DFT results

Compound, Case, Functional, Remark, Result
a-SiO2 (4.1 OH/nm²), "reaction [C4H12NSi]* + CoCp(CO)2 → [C4H12NSi]Co(C5H5)(CO)* + CO (CoCp(CO)2 = dicarbonyl(cyclopentadienyl)cobalt) at a full inhibitor layer of bis(dimethylamino)dimethylsilane (bound by SiMe2(NMe2)2 + H* → SiC4H12N* + C2H7N; 2.1 per nm²), less one molecule per cell,, in-plane cell area 1.45 nm²", HSE06-D3(BJ)//r2SCAN+rVV10, not checked against measurements; its electronic state is in doubt; one patch of a glass that a learned potential made; the reference layer relaxed to a lower form; the slab has a lower form, transition-state energy relative to the separated reactants 1.16 eV; Ea from the adsorbed state 1.85 eV
clean (100)-oriented TiN surface, "RuO4 adsorbed on a full inhibitor layer of butanoic acid (bound by nPrCOOH → C4H7O2* + ½ H2; 5.6 per nm²), less one molecule per cell,, 1.78 nm² slab cell, gas phase at 10 Pa", transition-state theory on r2SCAN+rVV10, not checked against measurements; with estimated vibrations, "log10 θeq of the intact molecule at 250 °C, neglecting reactions 0.0"
clean molybdenum (110) surface, "reaction Ru(tmm)(CO)3 → Ru(tmm)(CO)2* + CO* (Ru(tmm)(CO)3 = tricarbonyl(trimethylenemethane)ruthenium) at a full inhibitor layer of aniline (bound by aniline → C6H6N* + ½ H2; 2.6 per nm²), 1.54 nm² slab cell, gas phase at 10 Pa", transition-state theory on r2SCAN+rVV10, "not checked against measurements; from a constrained structure, not a true saddle; the inhibitors move aside, over an unknown barrier; the top may be a constrained point on the way into the layer; with estimated vibrations", "log10 k_fwd (k_fwd in s⁻¹, adsorbed reactant) at 250 °C 2.0"
"Mo native oxide, modeled as a-MoO3 with 4.1 OH/nm²", "reaction C4H12NSi* + H2 → C4H13NSi + H* at a full inhibitor layer of bis(dimethylamino)dimethylsilane (bound by SiMe2(NMe2)2 + H* → SiC4H12N* + C2H7N; 2.0 per nm²), in-plane cell area 1.46 nm²", optB88-vdW//r2SCAN+rVV10, "r2SCAN+rVV10 missed its lab check on layers' densities and losses; from a constrained structure, not a true saddle; one patch of a glass that a learned potential made", Ea from the adsorbed state 1.75 eV; transition-state energy relative to the separated reactants 1.57 eV